Simulation summary

a free-standing (101) film of 8 cation layers cut from polar orthorhombic (Pca21) ZrO2, polar axis c, with 3 H2O taken up on each face and 1 × (H⁺ taken off on the positive face and H⁺ added on the negative face) per 37 Å² cell | PBEsol on r2SCAN+rVV10 geometries (remark: not checked against measurements; sensitive to the arrangement of H) | vacuum-level shift on going from the negatively to the positively polarised face -0.27 eV
free-standing HfO2 slab (parent phase: polar orthorhombic Pca21, orientation: (111), cation layers: 5), polar c axis, coverage of 4 HF per 45 Å² on each face | PBEsol on r2SCAN+rVV10 geometries (remark: not checked against measurements; some molecules are loosely bound and turn easily; sensitive to the arrangement of H) | vacuum-level shift on going from the negatively to the positively polarised face -2.42 eV
free-standing Hf0.5Zr0.5O2 slab (parent phase: polar orthorhombic Pca21, orientation: (111), cation layers: 5), Ps along c, interleaved Hf and Zr atomic layers, double-sided HCl adsorption, 1 per side per 45 Å² cell | PBEsol on r2SCAN+rVV10 geometries (remark: not checked against measurements; sensitive to the arrangement of H) | vacuum-level shift on going from the negatively to the positively polarised face -1.44 eV